Calculated properties

Compound & Space group & Functional & Result \\
\hline
Bi2In2Se5 & P-3m1 & r2SCAN+rVV10 & density 7.09 g/cc; energy above the convex hull of competing phases 59 meV atom⁻¹; atomisation energy per atom 3.14 eV atom⁻¹; DOS at the Fermi level 0.16 per eV per atom \\
Ti6Ni17Si7 & Fm-3m & DFT (r2SCAN) & density 7.06 g/cc; energy above the convex hull of competing phases 11 meV atom⁻¹; atomisation energy per atom 5.35 eV atom⁻¹; DOS at the Fermi level 0.47 per eV per atom \\
Mn5H2F8 & C2/m & r2SCAN+U & density 3.61 g/cc; energy above the convex hull of competing phases 32 meV atom⁻¹ \\
Ag2TiMoO6 & R3 & r2SCAN+U & density 6.47 g/cc; energy above the convex hull of competing phases 78 meV atom⁻¹ \\